{"formula": "bixbyite In2O3", "case": "Zn–N defect pair (Zn_In–N_O), charge -1, spin 1/2, on the In site with 6 O at a mean 2.19 Å, about C1 symmetry, nucleus: In with 1 N at 2.11 Å and 5 O at 2.20 to 2.23 Å, 2.11 Å from the atom with the most spin", "xc": "PBEsol on HSE06 geometries", "remark": "the isotropic part lacks core polarization", "isotropic ¹¹⁵In hyperfine coupling a [MHz]": -221, "axial ¹¹⁵In hyperfine coupling b (A∥ = a + 2b) [MHz]": -1.55}